At the r2SCAN+rVV10 level, TaCO4 (space group R-3, no. 148) shows a net magnetic moment μ of 0.00 μB per atom.